Simulation summary

Na2BeGeSe4 [I-4] was studied in MACE-MPA-0+D3(BJ) (machine-learned potential), where its formation energy equals -0.78 eV per atom.